First-principles data

V₇Ru (Im3̄m), Nb incorporated on the vanadium sublattice (next to 8 V), 1 in every 28 substituted | DFT (r2SCAN) | D(E) averaged from about 0.4 eV below to about 0.4 eV above EF 1.242 states/eV per atom
HfO2 (P42/nmc) | optB88-vdW | calculated widest band gap in the vicinity of the Fermi level 4.620 eV | calculated occupied-unoccupied gap 4.620 eV [experimental value: HfO2 (phase not stated): band gap = 5.65 eV (300 K)]
ScRhSi₃(100) surface (Cmmm), slab thickness = 7.8 Å | DFT-PBEsol | D(E) averaged from about 0.2 eV below to about 0.2 eV above EF 0.501 states/eV per atom
Ta₃Mo(010) surface (P2₁/m), slab thickness = 9.2 Å | r²SCAN+D3(BJ)+SOC (remark: doubtful: it includes the strain energy of another functional's geometry) | E_surf 3.15 J m-2